Calculated properties

Q: What does a learned potential, on a structure that the potential relaxed and DFT didn't give for CsTi3Te3 (P6_3/m, #176)?
A: The volume of the MLFF-optimized structure without DFT optimization is 30.02 A^3/atom, the ΔEf with both energy and relaxation from an ML potential instead of DFT is -0.794 eV/atom and the ML-potential decomposition energy (negative if stable, structure relaxed by the potential and not by DFT) is 72 meV atom⁻¹.